DFT results

Crystal	System	Method	Remark	Surface-normal component of the infrared intensity per cell [km/mol]
Al(111) with no preadsorbed species	band of the antisymmetric Si-C stretch of CH3 bonded to Si (one mode per cell) at the reacting site after the step SiMe3* → SiMe2* + Me* (earlier: SiMe3(NMe2) dissociates at its bond to NMe2), A_cell = 1.1 nm²	r2SCAN+rVV10	not checked against measurements; the product may have lower forms	0.2